Calculated properties

According to r2SCAN+rVV10, AgSn₂Te₄ (space group R-3m) has a unscreened plasma energy of free electrons of 3.24 eV, a least unscreened plasma energy over polarisations of 2.32 eV, a lowest plasmon of 6.73 eV, a sunlight absorbed by an opaque piece of 53 %, a daylight through a 10 nm film of 35 % and a width of hyperbolic range of 0.00 eV. At the DFT (r2SCAN) level, PtAg₂Zn₅ (space group I4/mmm) shows a unscreened plasma energy of free electrons of 7.59 eV, a least unscreened plasma energy over polarisations of 6.87 eV, a lowest plasmon of 11.31 eV, a plasmonic quality −ε1/ε2 at 633 nm of 1.0, a sunlight absorbed by an opaque piece of 23 % and a daylight through a 10 nm film of 33 %. According to DFT (r2SCAN), Pt₂TaAl (space group P4/mmm) has a unscreened plasma energy of free electrons of 5.92 eV, a least unscreened plasma energy over polarisations of 5.56 eV, a lowest plasmon of 21.60 eV, a plasmonic quality −ε1/ε2 at 633 nm of 0.35, a sunlight absorbed by an opaque piece of 39 % and a daylight through a 10 nm film of 35 %. According to DFT (r2SCAN), NbIr₇ (space group Fm-3m) has a unscreened plasma energy of free electrons of 7.44 eV, a plasmonic quality −ε1/ε2 at 633 nm of 0.21, a sunlight absorbed by an opaque piece of 28 %, a daylight through a 10 nm film of 9 % and a mean interband ε2 from 800 to 2500 nm of 57. At the r2SCAN+rVV10 level, BaAlAs₂ (space group Immm) shows a unscreened plasma energy of free electrons of 3.33 eV, a least unscreened plasma energy over polarisations of 1.09 eV, a lowest plasmon of 12.68 eV, a sunlight absorbed by an opaque piece of 62 %, a daylight through a 10 nm film of 58 % and a width of hyperbolic range of 1.42 eV. According to DFT (r2SCAN), Rh₃Pd₂ (space group R-3m) has a unscreened plasma energy of free electrons of 7.04 eV, a least unscreened plasma energy over polarisations of 6.00 eV, a lowest plasmon of 8.53 eV, a plasmonic quality −ε1/ε2 at 633 nm of 1.2, a sunlight absorbed by an opaque piece of 17 % and a daylight through a 10 nm film of 13 %. At the DFT (r2SCAN) level, YTi₄Ru₅ (space group P4/mmm) shows a unscreened plasma energy of free electrons of 4.19 eV, a least unscreened plasma energy over polarisations of 3.39 eV, a lowest plasmon of 11.04 eV, a sunlight absorbed by an opaque piece of 43 %, a daylight through a 10 nm film of 12 % and a width of hyperbolic range of 0.00 eV. According to DFT (r2SCAN), Sc6C2SeS3 (space group C2/m) has a unscreened plasma energy of free electrons of 3.22 eV, a least unscreened plasma energy over polarisations of 2.70 eV, a lowest plasmon of 18.94 eV, a sunlight absorbed by an opaque piece of 65 %, a daylight through a 10 nm film of 54 % and a width of hyperbolic range of 0.00 eV. According to DFT (r2SCAN), Sc5Ir6In (space group Immm) has a unscreened plasma energy of free electrons of 2.12 eV, a least unscreened plasma energy over polarisations of 2.03 eV, a lowest plasmon of 13.26 eV, a plasmonic quality −ε1/ε2 at 633 nm of 0.43, a sunlight absorbed by an opaque piece of 40 % and a daylight through a 10 nm film of 37 %. According to DFT (r2SCAN), HfTiAs (space group I4/mmm) has a unscreened plasma energy of free electrons of 3.81 eV, a least unscreened plasma energy over polarisations of 2.19 eV, a lowest plasmon of 19.48 eV, a plasmonic quality −ε1/ε2 at 633 nm of 0.06, a sunlight absorbed by an opaque piece of 44 % and a daylight through a 10 nm film of 26 %. According to DFT (r2SCAN), Mg₅Rh₆Te (space group Cmmm) has a unscreened plasma energy of free electrons of 4.31 eV, a least unscreened plasma energy over polarisations of 4.16 eV, a lowest plasmon of 16.93 eV, a plasmonic quality −ε1/ε2 at 633 nm of 0.12, a sunlight absorbed by an opaque piece of 42 % and a daylight through a 10 nm film of 26 %. According to DFT (r2SCAN), ordered TaGa₀.₅Al₀.₅ (space group Cmcm) has a unscreened plasma energy of free electrons of 2.91 eV, a least unscreened plasma energy over polarisations of 2.52 eV, a lowest plasmon of 19.72 eV, a sunlight absorbed by an opaque piece of 44 %, a daylight through a 10 nm film of 21 % and a width of hyperbolic range of 0.00 eV. According to DFT (r2SCAN), Y₂PdZn (space group P4/mmm) has a unscreened plasma energy of free electrons of 5.01 eV, a least unscreened plasma energy over polarisations of 4.75 eV, a lowest plasmon of 11.62 eV, a plasmonic quality −ε1/ε2 at 633 nm of 0.28, a sunlight absorbed by an opaque piece of 42 % and a daylight through a 10 nm film of 44 %. At the DFT (r2SCAN) level, CaRhGa4 (space group Pmma) shows a unscreened plasma energy of free electrons of 3.97 eV, a least unscreened plasma energy over polarisations of 3.53 eV, a lowest plasmon of 14.33 eV, a sunlight absorbed by an opaque piece of 43 %, a daylight through a 10 nm film of 13 % and a width of hyperbolic range of 0.00 eV. At the DFT (r2SCAN) level, LaBi₂O₄Se (space group P4/mmm) shows a unscreened plasma energy of free electrons of 2.02 eV, a least unscreened plasma energy over polarisations of 0.86 eV, a lowest plasmon of 1.08 eV, a width of clear window above plasmon of 0.02 eV, a sunlight absorbed by an opaque piece of 77 % and a daylight through a 10 nm film of 83 %. At the DFT (r2SCAN) level, Hf2NbBi (space group P4/mmm) shows a unscreened plasma energy of free electrons of 4.28 eV, a least unscreened plasma energy over polarisations of 3.78 eV, a lowest plasmon of 12.89 eV, a sunlight absorbed by an opaque piece of 46 %, a daylight through a 10 nm film of 23 % and a width of hyperbolic range of 0.00 eV.